Simulation summary

| Compound | Space group | System | Method | Remark | Result |
|---|---|---|---|---|---|
| CdBeSe<sub>2</sub> | No. 33 | nickel at the cadmium position | r2SCAN with HSE06 band edges | further charges may be stable | zero-phonon transition energy for hole capture by the q = -1 defect 1.89 eV; reorganization energy for hole capture by the q = -1 defect 0.20 eV; average phonon energy for hole capture in charge state -1 45 meV; Huang–Rhys factor S (lower bound, hole capture, q = -1) 4.4; classical hole capture barrier from the configuration coordinate diagram (initial charge -1) 3.66 eV; peak emission energy E<sub>em</sub> for hole capture at charge -1 (if radiative) 1.70 eV |
| Rb3Ti2Cl9 | Cmc21 | (021) surface, ending in Cl over Rb, from the bulk band edges | r2SCAN+U+rVV10 | - | ionization potential (IP) 5.02 eV |
| TmWO<sub>4</sub>Cl(010) surface | No. 2 | Cl-terminated, with O beneath, from the bulk band edges | DFT-HSE06 | 4f levels left out | ionization potential (IP) 9.06 eV |
| AgGaO2 | Pna21 | (010) surface, ending in O over AgGa | DFT-r2SCAN | - | energy of filled surface states above the top of the valence band 0.10 eV; scalar surface stress ½ Tr f (positive if tensile) -0.6 N/m |